Q: What does hybrid DFT (HSE06) give for F on O's site next to a vacancy of Hf in HfO2 (space group Pca21) (remark: F_O–v_Hf(+1) can rearrange into a lower defect; the host may rearrange around F_O–v_Hf(+1); F_O–v_Hf can rearrange into a lower defect; shallow levels aren't counted)?
A: The highest thermodynamically stable charge state is 1 e.